PBEsol gives Mo5 Ru2 [#12] a density of states N(E) averaged over approximately EF ± 0.2 eV of 0.916 states/eV per atom.
HSE06 gives As1 B2 In2 P3 [#156] (remark: doubtful) a density of states N(E) averaged over approximately EF ± 0.2 eV of 0.206 states/eV per atom.
PBEsol predicts that Ge1 Se1 [#194] (-1.2% biaxial strain parallel to (10-10)) has a density of states N(E) averaged over approximately EF ± 0.2 eV of 0.247 states/eV per atom, a mean Fermi velocity ⟨vF⟩ of 4.898 10⁵ m/s, an energy difference ΔE with respect to the unstrained lattice of 1.992 meV per atom and an average in-plane stress (σxx + σyy)/2 (tensile > 0) of -1.228 GPa.
r²SCAN gives L21 MnCo2Ge (+1.6% equibiaxial strain in (001), other strain components zero) a density of states N(E) averaged over approximately EF ± 0.2 eV of 0.351 states/eV per atom, a mean Fermi velocity ⟨vF⟩ of 5.121 10⁵ m/s, a spin polarization P close to the Fermi level of 67.04 %, a largest local magnetic moment (spin contribution) of 3.308 Bohr magnetons, an energy difference ΔE with respect to the unstrained lattice of 7.958 meV per atom and an average in-plane stress (σxx + σyy)/2 (tensile > 0) of 6.867 GPa. Measurements on unstrained MnCo2Ge (L21, Fm-3m) find an ordered moment of 3.6 μB (for Mn).
BLYP predicts that Pd6 Sb1 Sc1 [#123] has a density of states N(E) averaged over approximately EF ± 0.2 eV of 0.364 states/eV per atom.
HSE06 predicts that Fe2 Si1 [#164] (-1.6% strain applied along the [0001] axis) has a density of states N(E) averaged over approximately EF ± 0.2 eV of 0.307 states/eV per atom, a spin polarization P close to the Fermi level of -13.30 % and a largest local magnetic moment (spin contribution) of 2.951 Bohr magnetons.
HSE06 gives Nb3Cu [Pm-3n] a density of states N(E) averaged over approximately EF ± 0.2 eV of 1.152 states/eV per atom.
SCAN+rVV10 gives AuIn4 [I41/a] a density of states N(E) averaged over approximately EF ± 0.2 eV of 0.388 states/eV per atom.